Calculated properties

SiH2I on nickel-terminated δ-Ni2Si(100) (axes b < a < c) with a pre-existing iodine coverage of 5.7 atoms per nm², surface cell area 1.05 nm²; rev-vdW-DF2 (remark: an adsorbed state may be short-lived); shortest bond from adsorbate Si to surface Ni: 2.23 Å; shortest bond from adsorbate I to surface Ni: 2.64 Å; longest Si-H bond length within the adsorbate: 1.50 Å; Si-I bond length within the adsorbate: 2.79 Å